First-principles data

Q: What does PET-MAD-S 1.6 (machine-learned potential) give for GaAl2N3 [Cm, monoclinic]?
A: The E_f is -1.32 eV per atom.

In the lab, Ga2Se3 (phase not stated) shows a band gap of 2.0 eV.
Task: estimate the HSE06@PBE result for Ga2Se3 [P6122].
Answer: calculated VBM–CBM gap 2.04 eV

Task: estimate the HSE06@PBE result for a neutral Cd-on-Mg antisite defect (CdMg) (site 1 of 3) in Mg3CdZn2O6 [Pm, monoclinic] (24-atom supercell).
Answer: calculated largest eigenvalue gap in the neighborhood of the Fermi level 2.603 eV and calculated E_LUMO − E_HOMO 2.603 eV

Q: What does LDA give for a neutral Cd-on-Zn antisite defect (CdZn) (site 1 of 2) in ordered Mg0.4Cd0.2Zn0.4O [Cm, monoclinic] (30-atom supercell)?
A: The calculated largest eigenvalue gap in the neighborhood of the Fermi level is 0.505 eV and the calculated E_LUMO − E_HOMO is 0.505 eV.

When Te (P3121) is measured, the work function is 4.7 eV (polycrystal, preferred literature value).
Task: estimate the LDA result for the (0001) facet of t-tellurium (10.0 Å thin film).
Answer: WF 4.59 eV

Q: What does LDA give for a 2D form of ordered MoS0.5Se1.5 [Pmn21, orthorhombic] (number of layers: 2)?
A: The calculated VBM–CBM gap is 0.99 eV.

Task: estimate the PBE result for a 2D form of HfSeS.
Answer: ionization potential (IP) 5.83 eV

Experiment gives ZrO2 (tetragonal, P42/nmc) a mean surface energy of 0.9 J/m² (nanostructure, surface enthalpy, nanocrystalline samples, area from XRD crystallite size, oxide melt solution calorimetry).
Q: What does r2SCAN give for the (100) surface of ZrO2 [P42/nmc] (9.0 Å film) (remark: doubtful: it includes the strain energy of another functional's geometry)?
A: The specific surface energy is 1.62 J m-2.